Computed values

orthorhombic barium technetium oxide (Ba2TcO5) [Pnma] / HSE06 / calculated energy gap 1.4 eV
Ca3Al2Si3O12 [Ia-3d] / PBEsol, at the ground state's structure / estimated depth of the Ce³⁺ 5d level below the conduction band edge 1.33 eV